Within r2SCAN meta-GGA, a Zn atom (bonded to 4 O; to 5 O without the defect; 2.30 Å from the defect) at an O vacancy holding one H (charge -1; as H on metal; the missing O was bonded to 1 In, 1 Ga and 2 Zn; nearest metals Ga at 2.0 Å, In at 2.1 Å, Zn at 2.3 Å, Zn at 2.4 Å and In at 3.6 Å) in amorphous InGaZnO4 (remark: such values missed their lab check; a learned potential made the glass; it may ionize in a larger cell; metals trap two of the electrons, and in HSE06 such forms are almost never as stable as charge +1; the sign means little, as η is near 1) is found to have a C_Q(⁶⁷Zn) of -28.6 MHz and an electric field gradient asymmetry parameter of 0.95.